crystal	symmetry	system	functional	remark	substitution energy [eV]
MgZr6N	P-1	Ti substituting for Zr (14-fold site), 1 in 18	DFT-r2SCAN	-	0.34
orthorhombic Rb₂Zn₃S₄	Ibam, #72	tellurium-on-sulfur substitution, on 1 of 16 sublattice sites	r2SCAN+D3(BJ)	-	1.20
GeSiN2O	Pc	Se substituting for O (next to 1 Ge and 1 Si), 1 in 8	vdW-DF-cx	doubtful: it includes the strain energy of another functional's geometry	4.66
orthorhombic CdZn₃Se₂Te₂	Amm2, #38	antimony-on-tellurium substitution (next to 2 Cd and 2 Zn), on 1 of 8 sublattice sites	DFT-HSE06	-	1.79